Computed values

[r²SCAN molecular dynamics] bare Pt(111), one impact of a neutral 6.8 eV Xe atom, incident at 45° from the normal, on a line that passes 1.63 Å from Pt at the top and 1.95 Å from Pt at the top, slab at 0 K, depths below the host's highest atom, negative above it (remark: one trajectory, not a mean): projectile depth at 1.3 fs = -4.42 Å, projectile depth at 24 fs = -3.90 Å, projectile depth at 44.4 fs = -3.44 Å, projectile depth at 64.8 fs = -2.98 Å, projectile depth at 85.5 fs = -2.52 Å, projectile depth at 107.2 fs = -2.09 Å